Q: What does DFT (PBEsol) give for MoNiGa (I4mm, tetragonal)?
A: The orientationally averaged ρλ figure of merit is 9.479 10⁻¹⁶ Ω m², the in-plane ρλ product is 8.399 10⁻¹⁶ Ω m², the ρλ along the c-axis is 12.76 10⁻¹⁶ Ω m², the Voigt-Reuss-Hill Poisson ratio ν_VRH is 0.338, the longitudinal wave velocity of the polycrystalline aggregate is 5.714 km s⁻¹ and the polycrystalline transverse sound velocity is 2.829 km s⁻¹.

Q: What does DFT (PBEsol) give for Nb2TaRh (P4/mmm)?
A: The orientationally averaged ρλ figure of merit is 8.303 10⁻¹⁶ Ω m², the in-plane ρλ product is 7.656 10⁻¹⁶ Ω m², the ρλ along the c-axis is 9.991 10⁻¹⁶ Ω m² and the Voigt-Reuss-Hill Poisson ratio ν_VRH is 0.392.

Task: estimate the DFT (PBEsol) result for MgIrCu₂ (P4/mmm, tetragonal).
Answer: orientationally averaged ρλ figure of merit 8.334 10⁻¹⁶ Ω m², in-plane ρλ product 8.587 10⁻¹⁶ Ω m², ρλ along the c-axis 7.871 10⁻¹⁶ Ω m², Voigt-Reuss-Hill Poisson ratio ν_VRH 0.324, longitudinal wave velocity of the polycrystalline aggregate 4.809 km s⁻¹ and polycrystalline transverse sound velocity 2.453 km s⁻¹

Task: estimate the DFT (PBEsol) result for WTaSi₂ (P6̄m2, hexagonal).
Answer: orientationally averaged ρλ figure of merit 12.01 10⁻¹⁶ Ω m², in-plane ρλ product 10.45 10⁻¹⁶ Ω m², ρλ along the c-axis 17.11 10⁻¹⁶ Ω m² and Voigt-Reuss-Hill Poisson ratio ν_VRH 0.376

Task: estimate the DFT (PBEsol) result for La2GaTe (R-3m).
Answer: orientationally averaged ρλ figure of merit 24.54 10⁻¹⁶ Ω m², in-plane ρλ product 18.94 10⁻¹⁶ Ω m², ρλ along the c-axis 60.14 10⁻¹⁶ Ω m², Voigt-Reuss-Hill Poisson ratio ν_VRH 0.326, longitudinal wave velocity of the polycrystalline aggregate 3.650 km s⁻¹ and polycrystalline transverse sound velocity 1.855 km s⁻¹

Task: estimate the DFT (PBEsol) result for ZrTiNSe (R3m, rhombohedral).
Answer: orientationally averaged ρλ figure of merit 11.73 10⁻¹⁶ Ω m², in-plane ρλ product 11.81 10⁻¹⁶ Ω m², ρλ along the c-axis 11.58 10⁻¹⁶ Ω m², Voigt-Reuss-Hill Poisson ratio ν_VRH 0.244, longitudinal wave velocity of the polycrystalline aggregate 6.787 km s⁻¹ and polycrystalline transverse sound velocity 3.949 km s⁻¹

Task: estimate the DFT (PBEsol) result for Sc₂PtPd (P4/mmm, tetragonal).
Answer: orientationally averaged ρλ figure of merit 7.893 10⁻¹⁶ Ω m², in-plane ρλ product 7.862 10⁻¹⁶ Ω m², ρλ along the c-axis 7.956 10⁻¹⁶ Ω m², Voigt-Reuss-Hill Poisson ratio ν_VRH 0.376, longitudinal wave velocity of the polycrystalline aggregate 4.456 km s⁻¹ and polycrystalline transverse sound velocity 1.986 km s⁻¹

Task: estimate the DFT (PBEsol) result for Nb₂PtCu (I4/mmm, tetragonal).
Answer: orientationally averaged ρλ figure of merit 7.627 10⁻¹⁶ Ω m², in-plane ρλ product 6.403 10⁻¹⁶ Ω m², ρλ along the c-axis 12.35 10⁻¹⁶ Ω m² and Voigt-Reuss-Hill Poisson ratio ν_VRH 0.340